Computed values

1. GaNbO₄ in I4̄m2: MACE-MPA-0+D3(BJ) (machine-learned potential) elastic stiffness coefficient c44 38.61 GPa, isotropic Poisson ratio (VRH) 0.376, longitudinal sound speed in the polycrystalline material 6.819 km s⁻¹, transverse sound velocity v_t of the polycrystalline aggregate 3.038 km s⁻¹, Debye temperature from elastic constants 439.6 K
2. HfZrCN in R3m: HSE06 cell volume per atom 12.2 Å³ per atom
3. BaSrAg₂P₂ in P3̄m1, -1.2% (0001) biaxial strain: M05-2X computed minimum direct band gap 3.088 eV
4. BeS₂ in Pa3̄: N12 cell volume per atom 13.6 Å³ per atom
5. La₂CoGaSb in P4/mmm: r2SCAN+rVV10 ΔH_f -0.74 eV per atom
6. Al₅PSb₄ in Imm2: MS-PBEl m_e* 0.40 m0
7. Ti2PtPdIn2 in P-6m2: HSE06 DOS within ~0.2 eV of E_F 0.471 states/eV per atom
8. Li₂RbPSe₄ in I4̄2m: GGA-PBEsol bulk modulus B 26 GPa
9. Hg₂ZnTe₃ in Imm2: GGA-PBEsol ΔH_f -0.23 eV per atom
10. CoSi in Pnma: TPSS DOS within ~0.2 eV of E_F 0.529 states/eV per atom
11. CsI₂ in C2/m, +6.75% shear, axes [010] and [100]: MACE-MPA-0+D3(BJ) (machine-learned potential) frequency of the lowest Γ-point optical mode (negative values denote imaginary frequencies) 18.17 cm⁻¹
12. SrAu₅ in P6/mmm: HSE12 (remark: doubtful) DOS within ~0.2 eV of E_F 0.273 states/eV per atom
13. NaCl-type InAs, -4.5% strain along [110], no Poisson relaxation: PET-MAD-S 1.6 (machine-learned potential) strain energy 16.43 meV/atom, uniaxial stress σ (positive in tension) -5.433 GPa
14. Na₂HgTe₂ in I4/mmm: LDA cell volume per atom 33.7 Å³ per atom
15. ZrTiGe₂Si₂ in C2/m: GGA-PBEsol frequency of the lowest Γ-point optical mode (negative values denote imaginary frequencies) 101.5 cm⁻¹
16. Cd₂Mg₃ZnS₆ in P1: r²SCAN frequency of the lowest Γ-point optical mode (negative values denote imaginary frequencies) 56.01 cm⁻¹, average high-frequency dielectric constant 4.522, isotropically averaged refractive index n(λ → ∞) 2.127